Simulation summary

[r2SCAN] BaRh₂P₂ (I4/mmm): λ_dip (reflectance) = 560 nm, dip reflectivity R_dip = 33 %
[r2SCAN] CsPaGeO₅ (C2/c): valence-band hole effective mass at an angle of 3° to c = 0.98 m_e, hole effective mass along [010] = 5.2 m_e, hole effective mass at 3° from the normal to the bc plane = 11 m_e